low-density non-crystalline InGaZnO4 (mass density 4.75 g/cm³), O atom (bonded to 1 In and 2 Zn; 3.92 Å from the defect) at an O vacancy (charge 0; the missing O was bonded to 2 In and 1 Zn; nearest metals Zn at 1.6 Å, In at 1.9 Å, In at 2.5 Å, Ga at 3.0 Å and Ga at 3.5 Å) by LAK on r²SCAN geometries (remark: such values missed their lab check; a learned potential made the glass) => quadrupole coupling C_Q of ¹⁷O 4.92 MHz